With GGA-PBEsol, we obtain for a single Ti adatom on Ag(110) (remark: the same calculation in r2SCAN+rVV10 missed its lab check on barriers; the adatom is metastable, as it's lower once it enters or rearranges the surface) a hopping diffusion barrier E_hop along the next-easiest direction after the easiest of 1.564 eV and an activation barrier for atomic exchange between the adatom and the surface layer of 0.217 eV.